crystal & case & theory & remark & energy (enthalpy) relative to AbBcA BaCcB stacking [meV per unit cell] & interlayer spacing between the facing atomic planes [Å] \\
\hline
a bilayer of α-In2Se3 (fourfold side up) on α-In2Se3 (fourfold side down) in AbBcA AcBbA stacking & under a vertical pressure of 2 GPa, sites lettered from the bottom, anions in capitals & optB86b-vdW & not checked against measurements; a layer's own planes slip at some shifts, so it may keep its form only by symmetry; sensitive to the choice of valence shells & 258.04 & 3.465 \\